| compound | system | method | remark | BE(Ge 3d5/2) relative to E_vac of the surface prior to adsorption (single-line experimental calibration) [eV] | Ge 3d5/2 binding energy shift relative to the substrate peak [eV] |
|---|---|---|---|---|---|
| bare Si0.5Ge0.5(100), with buckled dimers (p(2×2)) | surface Ge atom (bonded to 3 Si, and to C of the adsorbate; 0.5 Å below the adsorbate-free surface's top heavy atom) beside intact adsorbed hexafluoroacetylacetone (enol), coverage 0.82 per nm² | PBEsol ΔSCF on r²SCAN+rVV10 geometries | its lab check passed, but had no case like this; one random arrangement of the alloy; a 3p hole stands in for the 3d one | 34.15 | 0.23 |
| bare Ge(100), with buckled dimers (p(2×2)) | surface Ge atom (bonded to 4 Ge, and to Hf of the adsorbate; 1.7 Å below the adsorbate-free surface's top heavy atom) beside the adsorbed product of the step HfCl4 → HfCl3* + Cl*, coverage 0.78 per nm² | HSE06 ΔSCF on r²SCAN+rVV10 geometries | its lab check passed, but had no case like this; a 3p hole stands in for the 3d one; the product may have lower forms | 33.85 | 0.03 |